Calculated properties

| Crystal | Space group | System | Theory | Remark | Result |
|---|---|---|---|---|---|
| Ga6AsSb5 | #25 | zinc substituting for gallium (site 1 of 4), substituted fraction x = 1/12 | PW91 | doubtful: it includes the strain energy of another functional's geometry | ΔE_sub 0.61 eV |
| In5P3As2 | R3m | (11-20) surface, 4.2 Å film | GGA-PBEsol | - | surface energy σ 0.50 J/m^2 |